## amorphous SiO2 with 4.1 F per nm², etch step (*O)SiF3 + *Si-F → *O-*Si + SiF4(g), where the two that stay were already bonded before the step (SiF4 leaving, with a neighbour's F; once the site has reacted with 1 HF), at the Si that starts bonded to F at 1.56, F at 1.57, F at 1.57 and O at 1.61 Å, whose 1.61 Å bond breaks, 1.45 nm² cell
HSE06-D3(BJ)//r2SCAN+rVV10 results
remark: one edge is a state of the slab's back; one patch of a glass that a learned potential made; one site of one small amorphous model; the surface is metastable, as it has a lower form
calculated band gap of the thin slab before the reaction step, including surface states: 7.62 eV
position of the slab's highest filled level prior to reaction, with the vacuum level set to zero: -9.85 eV
lowest unoccupied level of the slab relative to the vacuum level before reaction: -2.23 eV
calculated HOMO–LUMO gap of the thin slab after the step (including surface states, any gaseous product removed): 6.55 eV
slab HOMO energy vs. vacuum after reaction, with any gas-phase product removed: -9.22 eV
bottom of the slab's unoccupied states relative to vacuum at the end of the step, with any evolved gas removed: -2.67 eV

## Si(100)-(2×1), with one F on each dimer atom, etch step (*Si)2(*SiF)SiF + F2(g) → (*Si)2SiF2 + *SiF2 (F2 breaking the Si-Si dimer bond; doped with P; P in place of a subsurface Si, two bonds from the site), 1.18 nm² cell
HSE06-D3(BJ)//r2SCAN+rVV10 results
remark: a state is metallic, and so sensitive to the k-mesh; for very heavy doping, and the dopant's effect is uncertain by about 0.1 eV; its electronic state is in doubt; its k-points omit Γ, so the gap may be too wide
calculated HOMO–LUMO gap of the thin slab after the step (including surface states, any gaseous product removed): 0.00 eV